First-principles data

GGA-PBE run on manganese (Mn) [Fm-3m], (111) surface, 6.1 Å thick (remark: doubtful) finished: ⟨dNN⟩ = 2.420 Å, z_max − z_min of the slab's atomic positions = 3.903 Å, shortest interatomic contact = 2.420 Å
GGA-PBEsol run on ScTaFe2(110) [Fm-3m], 8.6 Å thick (remark: doubtful) finished: ⟨dNN⟩ = 2.497 Å, z_max − z_min of the slab's atomic positions = 6.999 Å, shortest interatomic contact = 2.443 Å
r2SCAN meta-GGA run on Si3C(110) [Imm2], 9.7 Å thick finished: ⟨dNN⟩ = 1.876 Å, z_max − z_min of the slab's atomic positions = 9.001 Å, shortest interatomic contact = 1.777 Å
GGA-PBE run on In2SbBi [R3m], (11-20) surface, 9.5 Å film finished: ⟨dNN⟩ = 2.891 Å, z_max − z_min of the slab's atomic positions = 8.002 Å, shortest interatomic contact = 2.863 Å
r2SCAN meta-GGA run on Ni3Sn4(110) [C2/m], 11.4 Å thick finished: ⟨dNN⟩ = 2.544 Å, z_max − z_min of the slab's atomic positions = 10.77 Å, shortest interatomic contact = 2.517 Å
GGA-PBE run on WIrO4(001) [P21/c], 5.2 Å thick finished: ⟨dNN⟩ = 1.888 Å, z_max − z_min of the slab's atomic positions = 3.844 Å, shortest interatomic contact = 1.824 Å
GGA-PBEsol run on NiAl3 [Pnma], (010) surface, 7.3 Å film finished: ⟨dNN⟩ = 2.377 Å, z_max − z_min of the slab's atomic positions = 6.090 Å, shortest interatomic contact = 2.326 Å
GGA-PBE run on PdSe2 [Pa-3], (010) surface, 12.5 Å film finished: ⟨dNN⟩ = 2.480 Å, z_max − z_min of the slab's atomic positions = 11.07 Å, shortest interatomic contact = 2.409 Å
PBE+D3(BJ) run on cerium tritelluride (CeTe3) [Cmcm], two-dimensional structure, 1-layer finished: ⟨dNN⟩ = 3.147 Å, out-of-plane distance between the outermost atoms = 9.054 Å, unit-cell parameter a = 4.359 Å
GGA-PBEsol run on MnP-type nickel germanide(001), 8.6 Å thick finished: ⟨dNN⟩ = 2.331 Å, z_max − z_min of the slab's atomic positions = 7.498 Å, shortest interatomic contact = 2.319 Å
GGA-PBE run on titanium aluminide (TiAl) [P-6m2], (11-20) surface, 10.1 Å thick finished: ⟨dNN⟩ = 2.751 Å, z_max − z_min of the slab's atomic positions = 8.539 Å, shortest interatomic contact = 2.698 Å
GGA-PBEsol run on Ag2PdSn(010) [P21/m], 4.7 Å thick finished: ⟨dNN⟩ = 2.726 Å, z_max − z_min of the slab's atomic positions = 2.583 Å, shortest interatomic contact = 2.650 Å
GGA-PBE run on HfP [Fm-3m], (001) surface, 10.5 Å film finished: ⟨dNN⟩ = 2.522 Å, z_max − z_min of the slab's atomic positions = 8.156 Å, shortest interatomic contact = 2.443 Å
GGA-PBEsol run on WC-type NbN [P-6m2], (11-20) surface, 7.4 Å film finished: ⟨dNN⟩ = 2.130 Å, z_max − z_min of the slab's atomic positions = 5.681 Å, shortest interatomic contact = 2.042 Å
GGA-PBEsol run on rutile MgF2 [P42/mnm], (100) surface, 4.6 Å film finished: ⟨dNN⟩ = 1.920 Å, z_max − z_min of the slab's atomic positions = 4.194 Å, shortest interatomic contact = 1.906 Å
GGA-PBEsol run on ordered Mg0.25Hg0.25Zn0.5S(11-20) [P3m1], 5.9 Å thick finished: ⟨dNN⟩ = 2.331 Å, z_max − z_min of the slab's atomic positions = 4.550 Å, shortest interatomic contact = 2.233 Å